DFT results

perovskite GdScO3 ((110) film at -2% biaxial strain, space group Pnma, pseudocubic axes a ≤ b, single domain at 0 K and fixed strain) was studied in PBEsol (remark: not checked against measurements), where its minimum principal static relative permittivity equals 23.0, its intermediate principal static relative permittivity equals 27.4 and its static dielectric constant ε<sub>s</sub> (largest principal component) equals 27.7.
rutile TiO<sub>2</sub> with 1 Ti replaced by Sc and 1 by P in a supercell of 16 formula units (lowest arrangement found, stress-free, space group Cm, the ideal rutile cell's axes a ≤ b, single domain at 0 K and fixed strain) was studied in PBEsol (remark: the same calculation in r2SCAN+rVV10 missed its lab check; functionals disagree on whether it's polar; the cell is polar, so this may be a frozen ferroelectric's response; undoped rutile TiO2 comes out much too soft), where its minimum principal static relative permittivity equals 163, its intermediate principal static relative permittivity equals 191 and its static dielectric constant ε<sub>s</sub> (largest principal component) equals 379.